| Crystal | Space group | System | Method | Remark | Result |
|---|---|---|---|---|---|
| Nb5Ge | Cmmm | neutral Nb vacancy (site 1 of 3), 24-atom cell | PBEsol | - | density of states within about 0.4 eV of the Fermi energy 0.849 states/eV per atom |
| NiFeCaAs2 | - | (100) surface slab, about 8 Å thick, with antimony in place of the outermost arsenic | HSE06 | - | density of states within about 0.2 eV of the Fermi energy 0.229 states/eV per atom; degree of spin polarisation around E_F 3.71 %; maximum spin magnetic moment on a single atom 3.022 Bohr magnetons |
| monoclinic WTaS3Se | #8 | ultrathin sheet, 1 monolayer | r²SCAN+D3(BJ) | - | density of states within about 0.2 eV of the Fermi energy 0.431 states/eV per atom |
| monoclinic LiH2N | #15 | - | GLLB-SC | - | electron band mass 0.61 m_0 |
| Be2SbN3 | Cmc21 | - | PBEsol | - | bulk modulus B_0 172 GPa |
| tetragonal Al4Ag5 | #139 | - | PBEsol | - | density of states within about 0.2 eV of the Fermi energy 0.330 states/eV per atom |
| tetragonal Co4WTi5(110) slab | #123 | 6.4 Å thick film | PBEsol | - | specific surface energy 2.3 J/m^2 |
| tetragonal Al5CoCr | #123 | Cr_Co^0, 28-atom cell, chemical potentials of the pure elements | r2SCAN | - | formation energy 2.2 eV |
| LiBaInCl6 | P312 | - | BEEF-vdW | - | electron band mass 0.75 m_0 |
| tetragonal Cu4YP2 | #136 | V_Y^0, 28-atom cell, chemical potentials of the pure elements | LDA | doubtful: it includes the strain energy of another functional's geometry | formation energy 4.2 eV |
| hexagonal PtLaAs | #194 | Al_As, 1 out of 12 | r2SCAN | - | density of states within about 0.4 eV of the Fermi energy 0.308 states/eV per atom |
| Ca4Pt3Ag | R-3m | - | PBEsol | without LO-TO splitting | highest phonon wavenumber at q = 0 (without LO–TO splitting) 226 cm⁻¹ |
| trigonal TaGe2 | #153 | Li_Ge, 1 out of 18 | r2SCAN | - | unit cell dimension a 4.950 angstrom; c-axis lattice parameter 6.768 angstrom; mean dopant–neighbour distance over the 10 closest atoms 2.763 angstrom; ΔV_atom/V_atom -0.428 % |
| CrAl3 | I4/mmm | Sb substituting for Cr, 1 in 8 | LDA | doubtful: it includes the strain energy of another functional's geometry | substitution energy 2.9 eV |
| Cu4MnSi2S7 | P1 | neutral S vacancy (site 2 of 4), 28-atom cell | HSE06 | - | calculated largest energy gap near the Fermi level 2.061 eV; calculated HOMO-LUMO energy gap ΔE_HL 2.061 eV; M_tot per cell 10 Bohr magnetons; maximum spin magnetic moment on a single atom 4.529 Bohr magnetons |
| SiGe3O8 | P21212 | - | PBEsol | - | atomic volume 15 Å^3/atom |